DFT results

When the band of the bend of OH bonded to Si (one mode per cell) at the reacting site before the step O-H* + SiMe3(NMe2) → O-SiMe3* + HNMe2 on dried amorphous SiO2 with strained, exposed Si sites and 1.4 free OH/nm² (cell covering 1.5 square nanometres) is calculated with r²SCAN+rVV10 (remark: one small patch, and a learned potential made the glass), the relative contribution of the named vibration to the band is 70 %.
When the band of the rock of NH2 bonded to Si (the 2nd highest in wavenumber of 3 such; one mode per cell) at the reacting site after the step N-HfCl(NH2)2* + NH3 → N-Hf(NH2)3* + HCl (earlier: HfCl4 binds at N-H and loses Cl as HCl, then NH3 replaces the grafted group's Cl with NH2, releasing HCl (twice)) on β-Si3N4(0001) with NH2 and NH coverages of 6.0 and 6.0 nm⁻² (cell covering 1.5 square nanometres) is calculated with r²SCAN+rVV10 (remark: the product may have lower forms), the relative contribution of the named vibration to the band is 64 %.